First-principles data

Formula; System; Method; Remark; Ionization energy [eV]
BiSb₃Se₆; two-dimensional (2D) nanosheet; DFT (PBE); -; 5.6
Bi₃AsSeSTe₄; two-dimensional (2D) nanosheet, fixed Bi₃SbSeSTe₄ cell; PBE0@PBE; doubtful; 5.8
ordered SnS₀.₅Se₁.₅; two-dimensional (2D) nanosheet; PBE0@PBE; -; 6.9
ScTeCl; two-dimensional (2D) nanosheet, uniaxial strain of +3.6% in the sheet plane, transverse to the shortest primitive vector; DFT-LDA; -; 7.1
InBCO; sheet; r2SCAN meta-GGA; doubtful; 7.4
HSnPO₃; two-dimensional (2D) nanosheet; DFT (PBEsol); -; 6.1
SnSSe; sheet; HSE06 hybrid DFT; doubtful; 6.5
ordered Hf₀.₅Ti₀.₅S₂; two-dimensional (2D) nanosheet; r2SCAN meta-GGA; -; 6.4
GeNBr; two-dimensional (2D) nanosheet; HSE06 hybrid DFT; -; 7.3
InS; sheet, +0.75% biaxial strain in its plane; PBE0@PBE; -; 7.2
Ti₃SnS₈; two-dimensional (2D) nanosheet; HSEsol; -; 6.7
ZrSnS₄; two-dimensional (2D) nanosheet, uniaxial strain of +0.8% in the sheet plane, transverse to the shortest primitive vector; r2SCAN meta-GGA; -; 6.9